{"formula": "Au₅In", "sg": "C2/m", "xc": "r2SCAN", "reflectance (450 nm) [%]": 56, "reflectance (550 nm) [%]": 67, "reflectance (633 nm) [%]": 75, "reflectance (650 nm) [%]": 77}